Simulation summary

r²SCAN predicts that Pd7InBi2Te2 in I4/mmm has a N(EF) with SOC of 0.33 per eV per atom.

r2SCAN+rVV10 gives Tl3Sc3HfTe8 in R-3m a N(EF) with SOC of 0.012 per eV per atom.

r²SCAN predicts that SrMg4Au5 in P4/mmm has a N(EF) with SOC of 0.36 per eV per atom.

r²SCAN predicts that Na3U2NpN6 in C2/m has a N(EF) with SOC of 0.38 per eV per atom.